Calculated properties

r²SCAN run on orthorhombic CrSbS3 (space group Pnma) finished: magnetization M = 0.60 μ_B/atom
r2SCAN+U run on YMnO2(BO3) (space group P-1) finished: maximum local magnetic moment = 2.55 μB, net magnetization = 0.00 T, ferromagnetic stabilization energy relative to the lowest competing magnetic order = -16 meV per magnetic atom
r²SCAN run on tetragonal Ta3Si (space group I-4) finished: bulk modulus K = 220 GPa
r²SCAN run on hexagonal Ta3YN6 (space group P6_3/m) finished: calculated direct gap Eg^dir = 1.41 eV
r²SCAN run on tetragonal HgLiO (space group I4/mmm) finished: theoretical density = 7.27 g/cc, energy above the convex hull of competing phases = 32 meV atom⁻¹, cohesive energy of the solid = 2.83 eV/atom
r²SCAN run on orthorhombic Ta3AlN6 (space group Pna2_1) finished: theoretical density = 9.37 g/cc, energy above the convex hull of competing phases = 98 meV atom⁻¹, cohesive energy of the solid = 6.87 eV/atom
r2SCAN+rVV10 run on rhombohedral Ca2SBr2 (space group R-3m) finished: bulk modulus K = 24 GPa
r²SCAN run on monoclinic WFeBa3N5 (space group C2/c) finished: enthalpy of formation = -0.97 eV/atom
LDA run on hexagonal GaMn3Nb3Ge2 (space group P-62m) (remark: the magnetic order is undecided) finished: maximum local magnetic moment = 1.20 μB, net magnetization = 0.00 T, unsigned degree of spin polarisation at EF = 0.00 %, ferromagnetic stabilization energy relative to the lowest competing magnetic order = -31 meV per magnetic atom
r2SCAN+rVV10 run on Sn3O5Te (space group Pca21) finished: theoretical density = 6.33 g/cc, energy above the convex hull of competing phases = 57 meV atom⁻¹, cohesive energy of the solid = 4.62 eV/atom, density of states at the Fermi energy = 0.00 per eV per atom
r²SCAN run on tetragonal RhV6Hf (space group P4mm) finished: magnetization M = 0.00 μ_B/atom
the learned potential PET-OMATPES, at its own relaxed structure and not DFT's run on trigonal BiCo5Ti (space group P3) finished: volume after relaxation with a machine learning potential = 13.95 Å3/atom, MLIP formation energy (MLIP-relaxed structures) = -0.056 eV/atom, energy relative to competing phases from a machine-learning potential at its own optimized geometries = 65 meV atom⁻¹
r2SCAN+U run on MnOF (space group P-421m) finished: theoretical density = 4.56 g/cc
r²SCAN run on SrNb2O5 (space group P21) finished: magnetization M = 0.00 μ_B/atom
r2SCANh run on orthorhombic VZnN2 (space group Pna2_1) finished: calculated band gap Eg = 0.61 eV
HSE run on tetragonal RuTiO4 (space group I4_1md) finished: mean altermagnetic spin-splitting energy calculated with the HSE06 hybrid functional = 0.189 eV